* Ga dangling bond (backed by two As and one O) with Si in place of the Ga near the interface of Al2O3 on cation-terminated In0.5Ga0.5As(001), 0.4 Å below interface 1 on the In0.5Ga0.5As side, top Al2O3/cation-terminated In0.5Ga0.5As(001) interface: HSE06 hybrid DFT (remark: one site in one model; the defect moves or rebonds away from this site; a hybrid's energy for a metal is a doubtful reference; not checked against measurements) passivation reaction energy (negative if exothermic) exchanging atoms with Si and α-Ga (Fermi level at mid-gap of In0.5Ga0.5As) 0.82 eV
* a Ga dangling bond (backed by three N) with Si in place of the Ga near the interface of Al2SiO5 on GaN(0001), 0.8 Å into the GaN from interface 1, the Ga face, (0001), of GaN against Al2SiO5: HISS (remark: one site in one model; a hybrid's energy for a metal is a doubtful reference; not checked against measurements) passivation reaction energy (negative if exothermic) exchanging atoms with Si and α-Ga (Fermi level at mid-gap of GaN) -0.07 eV